First-principles data

r2SCAN gives an O atom (bonded to 1 Ga and 2 Zn; 3.41 Å from the defect) at interstitial H (charge +1; as a hydroxyl; nearest metals Ga at 2.5 Å, Ga at 2.7 Å, In at 2.8 Å, Ga at 3.3 Å and Ga at 3.9 Å) in amorphous InGaZnO<sub>4</sub> with a low mass density of 4.75 g cm⁻³ (remark: such values missed their lab check; a learned potential made the glass; includes a lasting rearrangement of the glass) a quadrupole coupling C_Q of ¹⁷O of 4.59 MHz and a field-gradient asymmetry η of 0.46.

a collision-limit estimate on PBE0-D3(BJ) gives the gas-phase reaction GaCl2(NEtMe) → GaCl2 + NEtMe (remark: not checked against measurements) a log10 of an upper bound on the high-pressure rate constant in s⁻¹ (200 °C) of -12.6, a log10 of an upper bound on the high-pressure rate constant in s⁻¹ (300 °C) of -7.0 and a log10 of an upper bound on the high-pressure rate constant in s⁻¹ (400 °C) of -3.1.

r2SCAN gives the (-111) twin boundary in β-Ga2O3 (remark: from thin grains and few k-points, so it can be tenths of an eV off) a highest occupied level relative to the bulk valence band maximum of 0.16 eV and a lowest empty level relative to the bulk conduction band minimum of -0.22 eV.

harmonic transition-state theory on optB88-vdW//rev-vdW-DF2 gives CH<sub>3</sub>C(CH<sub>2</sub>)(CH<sub>3</sub>)NH<sub>2</sub>(a) → CH<sub>3</sub>C(CH<sub>2</sub>)CH<sub>3</sub>(a) + NH<sub>2</sub>(a) on the copper (111) surface (remark: the same calculation in rev-vdW-DF2 missed its lab check on barriers) a log10 of the forward rate constant in s⁻¹ (200 °C) of 4.0, a log10 of the forward rate constant in s⁻¹ (300 °C) of 5.9, a log10 of the forward rate constant in s⁻¹ (400 °C) of 7.2 and a log10 of the backward rate constant in s⁻¹ (300 °C, per site at unit coverages) of 4.0.